First-principles data

Crystal; Case; Functional; Remark; Onset of the O K-edge absorption (where the cross-section reaches 0.25 Mb) [eV]; Centroid of the O K-edge absorption (over 528 to 548 eV) [eV]; Peak energy of the O K-edge absorption (1st of 2 peaks) [eV]; Peak energy of the O K-edge absorption (2nd of 2 peaks) [eV]
reduced-density amorphous InGaZnO4 (ρ = 4.75 g cm⁻³); "O atom (neighbours Ga at 1.88 Å (which has 4 O), In at 2.04 Å (4 O), In at 2.19 Å (4 O); 3.09 Å from the defect) at an O vacancy (charge +2; the missing O was bonded to 1 In, 1 Ga and 1 Zn; nearest metals In at 2.4 Å, Zn at 2.5 Å, Ga at 3.0 Å, Ga at 3.4 Å and Zn at 3.8 Å), 1 eV smearing, energy calibration from the experimental ZnO peak position"; LAK with a full core hole on r2SCAN geometries; "such values missed their lab check; a learned potential made the glass; includes a lasting rearrangement of the glass"; 530.77; 538.08; 534.1; 540.5